Computed values

DFT-PBEsol predicts that CaBeSe2 in Cm has a low-frequency dielectric constant of 11.5.
DFT-PBEsol gives monoclinic Ba₂SrMgS₄ in No. 10 a low-frequency dielectric constant of 28.7.